First-principles data

* diamond cubic Si, interstitial Os, charge +1, spin 1/2, about D2d symmetry, nucleus: Os with 10 Si at 2.45 to 2.75 Å, part of the defect and with the most spin: DD-PBE0 on HSE06 geometries (remark: transition-metal guests' couplings missed their lab check; sensitive to the k-mesh; the orbital term is left out, and may be large; the isotropic part lacks core polarization) axial part b of the ¹⁸⁹Os hyperfine interaction (A∥ = a_iso + 2b) 32.5 MHz
* α-quartz SiO2 (P3221), Os on Si's site, charge +1, spin 1/2, about C2 symmetry, nucleus: Os with 4 O at 1.80 to 1.83 Å, part of the defect and with the most spin: r2SCAN on HSE06 geometries (remark: transition-metal guests' couplings missed their lab check; the orbital term is left out, and may be large; the isotropic part lacks core polarization; in a test radical the isotropic part was over 25% off the all-electron value) axial part b of the ¹⁸⁹Os hyperfine interaction (A∥ = a_iso + 2b) -65.7 MHz